{"formula": "(10-10) 6H-zinc sulfide surface", "case": "4.3 Å thick", "xc": "revPBE+D3", "conduction band minimum below the vacuum level [eV]": 3.7, "measured": "ZnS (phase not stated): electron affinity 3.8 eV"}
{"formula": "(010) ZrHfO4 surface", "sg": "Pmmn, no. 59", "case": "3.5 Å thick", "xc": "DFT-LDA", "conduction band minimum below the vacuum level [eV]": 2.7}
{"formula": "In6Se5S", "sg": "Cm", "case": "sheet, 2 layers", "xc": "DFT-LDA", "conduction band minimum below the vacuum level [eV]": 4.8}
{"formula": "InGa3Se4", "sg": "P21/m", "case": "sheet, 2 layers", "xc": "PBE+D3(BJ)", "conduction band minimum below the vacuum level [eV]": 4.3}
{"formula": "antimony telluride", "sg": "Pnma, no. 62", "case": "2D slab, 2 monolayers", "xc": "r2SCAN+D4", "conduction band minimum below the vacuum level [eV]": 4.0}
{"formula": "(11-20) MgZnO2 surface", "sg": "R-3m, no. 166", "case": "7.5 Å thick", "xc": "r2SCAN+D3(BJ)-ATM", "conduction band minimum below the vacuum level [eV]": 3.6}
{"formula": "(110) cadmium telluride surface", "case": "18.4 Å thick", "xc": "HSE06@PBE", "conduction band minimum below the vacuum level [eV]": 3.8, "measured": "CdTe (F-43m): electron affinity 4.28 eV (p-type)"}
{"formula": "(100) GeSiO4 surface", "sg": "Pmn2_1, no. 31", "case": "8.3 Å thick", "xc": "DFT-LDA", "conduction band minimum below the vacuum level [eV]": 6.2}
{"formula": "diamond cubic Si", "sg": "Fd-3m", "case": "(110) surface, 5.8 Å film, hydrogen-capped", "xc": "GGA-PBE", "conduction band minimum below the vacuum level [eV]": 3.4}
{"formula": "(010) CdAs surface", "sg": "Pbca, no. 61", "case": "3.9 Å thick", "xc": "GGA-PBEsol", "conduction band minimum below the vacuum level [eV]": 3.8}
{"formula": "(010) GaAl2Sb3 surface", "sg": "Imm2, no. 44", "case": "13.1 Å thick", "xc": "LAK", "conduction band minimum below the vacuum level [eV]": 3.9}
{"formula": "gallium phosphide", "case": "film, in (110) orientation,, around 10 Å in thickness", "xc": "r2SCAN+SOC", "conduction band minimum below the vacuum level [eV]": 4.4}
{"formula": "Bi4SSe5", "case": "2D slab", "xc": "PBE0@PBE", "remark": "doubtful", "conduction band minimum below the vacuum level [eV]": 4.5}
{"formula": "Hg2ZnS2Se", "sg": "P3m1", "case": "(11-20) surface, 4.2 Å film", "xc": "HSE06+D4", "conduction band minimum below the vacuum level [eV]": 3.9}
{"formula": "(001) rock-salt silver chloride surface", "sg": "Fm-3m, no. 225", "case": "8.4 Å thick", "xc": "HSE06@PBE", "conduction band minimum below the vacuum level [eV]": 4.1, "measured": "AgCl (Fm-3m): electron affinity 3 eV"}
{"formula": "(11-20) GaAl2P3 surface", "sg": "P3m1, no. 156", "case": "7.8 Å thick", "xc": "GGA-PBE", "conduction band minimum below the vacuum level [eV]": 4.3}